DFT results

rubidium lanthanum aluminum fluoride RbLaAlF7 (space group P21)
functional: r2SCANh
calculated minimum direct band gap: 8.77 eV
calculated density: 4.35 g/cm3
formation energy ΔE_cp relative to the most competing phases: 32 meV/atom